{"compound": "MoCS", "space_group": "Cmc21, orthorhombic", "method": "DFT-PBEsol", "cell parameter a [Å]": 3.015, "lattice constant b [Å]": 10.10, "cell length c [Å]": 4.542}